DFT results

1. freestanding Hf0.5Zr0.5O2 membrane with (001) faces and 2 cation layers, derived from the monoclinic P21/c polymorph, interleaved Hf and Zr planes, top and bottom surfaces each with 2 H2O adsorbed per 27 Å² cell: r²SCAN+rVV10 (remark: not checked against measurements; sensitive to the arrangement of H) mean cation–O bond length for 2-coordinate O on the higher-vacuum-level side 2.04 Å, mean atoms-in-molecules (AIM) charge per O atom bonded to 2 cations at the face whose vacuum level lies higher -1.28 e, mean cation–O bond length for 3-coordinate O on the higher-vacuum-level side 2.10 Å, mean atoms-in-molecules (AIM) charge per O atom bonded to 3 cations at the face whose vacuum level lies higher -1.31 e, mean cation–O bond length for 4-coordinate O on the higher-vacuum-level side 2.22 Å, mean atoms-in-molecules (AIM) charge per O atom bonded to 4 cations at the face whose vacuum level lies higher -1.34 e
2. substrate-free HfO2 film with a thickness of 8 cation layers, cut parallel to the (011) plane of the polar Pca21 crystal, polar axis c, in-plane lattice relaxed, with areas as cut, with 1 × (OH⁻ added on the positive face and H⁺ added on the negative face) per 37 Å² cell: r²SCAN+rVV10 (remark: not checked against measurements) mean bond distance from O to its 2 nearest-neighbor cations at the surface the polarization points toward 1.98 Å, ⟨q_Bader⟩ of O_2c at the positive polar surface -1.26 e, mean bond distance from O to its 3 nearest-neighbor cations at the surface the polarization points toward 2.08 Å, ⟨q_Bader⟩ of O_3c at the positive polar surface -1.29 e, avg. OH–cation bond length (OH bound to 1 cation, positive polar face) 1.93 Å, mean net charge from Bader analysis of OH with 1 cation neighbour on the polarisation's positive face -0.63 e
3. substrate-free ZrO2 film with a thickness of 2 cation layers, cut parallel to the (111) plane of the polar Pca21 crystal, c-axis polarization, per 46 Å² cell: 1 extra OH⁻ on the positive side, 1 extra H⁺ on the negative side: r²SCAN+rVV10 (remark: not checked against measurements) mean bond distance from O to its 2 nearest-neighbor cations at the surface the polarization points toward 2.01 Å, ⟨q_Bader⟩ of O_2c at the positive polar surface -1.27 e, mean bond distance from O to its 3 nearest-neighbor cations at the surface the polarization points toward 2.17 Å, ⟨q_Bader⟩ of O_3c at the positive polar surface -1.32 e, mean bond distance from O to its 4 nearest-neighbor cations at the surface the polarization points toward 2.20 Å, ⟨q_Bader⟩ of O_4c at the positive polar surface -1.35 e